Simulation summary

At the r2SCAN meta-GGA level, C interstitial at the asymmetric 70° (10 -6 -4 1)/(8 -6 -2 -9) grain boundary in hcp Ru (site ranked 2 of 94 from the most stable by a learned potential, 0.99 solute atoms per nm²) shows a minimum C-Ru distance of 1.97 angstrom, a Q$_{Bader}$ of solute C of -0.79 e and a V$_{Vor}$ of solute C of 10.2 Å3.